Simulation summary

PET-OMat-S (machine-learned potential) predicts that a neutral arsenic vacancy (site 1 of 7) in AlAs₇Ga₅In (space group R3m, no. 160) (42-atom cell, from the pure elements) (remark: doubtful: the cells may differ in a second way, such as a distortion that only some of them made, so their differences needn't come from the stated change) has a defect formation energy of 2.88 eV.